Simulation summary

Task: estimate the ωB97M-V//r²SCAN+rVV10 result for the reaction O-SiHMe(OEt)* + H2O → O-SiHMe(OH)* + EtOH (co-reactant's ligand exchange; following O-H* + SiHMe(OEt)2 → O-SiHMe(OEt)* + EtOH; the grafted Si is bonded to one O of the surface) on a-SiO₂ surface, OH coverage 4.1 nm⁻² (1.45 nm² cell) (remark: not checked against measurements; one patch of a glass that a learned potential made).
Answer: E_ads before reaction (negative = bound) -0.44 eV, E(separated products) − E(separated reactants) 0.31 eV, reaction energy at the most stable site found, from separated reactants to separated products 0.23 eV, product-complex energy relative to the separated reactants (products adsorbed, not yet desorbed) -0.16 eV and desorption energy E_des (gaseous product) 0.47 eV

Q: What does r²SCAN+rVV10 give for the reaction Si2H6(g) → Si2H5* + H* (dissociative adsorption) at two neighbouring rebonded atoms at a step's foot (bare Si and bare Si) on otherwise H-covered Si(001)-2×1 with rebonded SB steps (4.73 nm² cell) (remark: not checked against measurements)?
A: The E_ads before reaction (negative = bound) is -0.40 eV and the reaction energy from separated reactants to product is -2.60 eV.